NaTl2GaSb2 [Ibam]
functional: r2SCAN+rVV10
fraction of incident solar radiation absorbed by a flat surface: 49 %
plasmonic figure of merit −ε′/ε″ at 555 nm: 0.00
R(555 nm): 54 %
T_vis (daylight, 10 nm thick film): 15 %
polarization contrast in reflectance at 555 nm: 5 points
intermediate-to-maximum principal plasma frequency ratio: 0.96

La2Ru3Sn [R-3m]
functional: GGA-PBEsol
E_form: -0.2 eV/atom

Hg3Ta2O2F8 [P1]
functional: r2SCAN+rVV10
computed E_P at the smallest direct gap: 3.92 eV

La4Ti3O12 [R-3]
functional: r²SCAN
density: 6.32 g/cm^3
formation energy with respect to competing phases: 9 meV/atom
cohesive energy: 7.01 eV/atom

HfTaB4 [Immm], wavelength: 633, thickness: 10
functional: PBEsol, for the best-conducting or the mean polarisation
remark: above a zero of ε1 at 2.69 eV that is too damped to count
ħω_p of the lowest plasmon (most conductive polarisation or polarisation average): 22.76 eV

Y2AsI2 [P-3m1]
functional: GGA-PBEsol
electron–phonon coupling constant times mean square phonon energy: 61 meV²
ω_log: 14.5 meV

Ba3SrNb2O9 [P6_3/mmc]
functional: the Bethe-Salpeter equation (on r2SCAN's bands, from G0W0's gap)
computed E_opt (lowest bright exciton, QP gap from G0W0): 4.68 eV

NaSrInO3 [C2/m]
functional: the Bethe-Salpeter equation (on r2SCAN's bands)
BSE binding energy of the lowest singlet exciton: 0.353 eV
first bright exciton energy above S_1: 92 meV

Li2Br3O2(ClO2) [P1], gap: HSE06, wavelength: 589, thickness: 500
functional: r2SCAN+rVV10 with independent particles and HSE06's gap, at long wavelengths
static refractive index in the independent-particle approximation: 1.85
Δn(ω→0) in the IPA: 0.665

CaAuH [P4/nmm]
functional: r²SCAN
E_form: -0.7 eV/atom

Sc4N3S [R-3m]
functional: GGA-PBEsol
electrical resistivity at 300 K: 17 uOhm cm

K2C2O4·H2O [C2/c]
functional: r2SCAN+rVV10, at 0 K, by one route
spontaneous electric polarisation (P_s): 0.0 μC cm⁻²

tetragonal YSi2
functional: GGA-PBEsol
temperature coefficient of the phonon-limited resistivity at room temperature: 0.37 % per K

Rb2Au3Tl [Pmma]
functional: r2SCAN+rVV10
computed VBM–CBM gap: 0.0 eV

YOs2B2 [Fddd]
functional: r²SCAN
E_form: -0.5 eV/atom

orthorhombic LaScO3 [Pnma]
functional: r²SCAN
remark: without LO-TO splitting
highest Γ-point phonon frequency: 669 cm⁻¹